HISS predicts that MgZrCu (P4/nmm, #129) has a DOS near E<sub>F</sub> (about ±0.2 eV) of 0.283 states/eV per atom.